Calculated properties

With DFT-HSE06, we obtain for Pt on Ba's site in rhombohedral BaTiO3 (space group R3m) (remark: this charge state isn't settled) a shortest Pt–O bond length, q = +6 of 1.94 Å, a distance of the Pt atom from the lattice site, charge +6 of 1.02 Å, a shortest Pt–O bond length, q = +5 of 1.94 Å, a distance of the Pt atom from the lattice site, charge +5 of 1.05 Å, a shortest Pt–O bond length, q = +2 of 1.88 Å and a distance of the Pt atom from the lattice site, charge +2 of 0.99 Å.
With DFT-HSE06, we obtain for the point defect Pt<sub>i</sub> in Cu<sub>2</sub>O (copper oxide) (space group Pn-3m) a shortest Pt–O bond length, q = 0 of 2.02 Å.
Calculations on the point defect Pt<sub>Y</sub> in rhombohedral FOY (space group R-3m) with DFT-HSE06 yield a shortest Pt–O bond length, q = +3 of 1.80 Å, a distance of the Pt atom from the lattice site, charge +3 of 0.28 Å, a shortest Pt–O bond length, q = +2 of 1.87 Å, a distance of the Pt atom from the lattice site, charge +2 of 0.29 Å, a shortest Pt–O bond length, q = +1 of 1.96 Å and a distance of the Pt atom from the lattice site, charge +1 of 0.30 Å.